a mean-field microkinetic model on r²SCAN+rVV10//rev-vdW-DF2 (worse than guessing on published processes) gives thermal atomic layer deposition of Ir on the (111) face of iridium by successive exposures to dicarbonyl(cyclopentadienyl)iridium(I), O₂ and NH₃ (doses: 10 Pa for 2 s then 100 Pa for 10 s then 100 Pa for 10 s, with 5 s purges) (remark: this model missed its lab check; the precursor already loosens a ligand as it lands; the model has no sink for the precursor's carbon, so any that stays limits growth; no sign that the precursor is stable) an upper edge of the ALD window within the scanned range of 50 to 400 °C of 400 °C. a mean-field microkinetic model on rev-vdW-DF2 (worse than guessing on published processes) predicts that thermal ALD of Rh on Rh(111) from Rh(CH2CHCH2)3, then O3 (doses: 10 Pa for 2 s then 100 Pa for 10 s, with 5 s purges) (remark: this model missed its lab check; depends on steps whose barriers are unknown; the model has no sink for the precursor's carbon, so any that stays limits growth; no sign that the precursor is stable; rests on which adsorbates are assumed to crowd each other; the precursor may go on decomposing, so the real window may end far lower; the film may be impure) has an upper edge of the ALD window within the scanned range of 50 to 400 °C of 400 °C.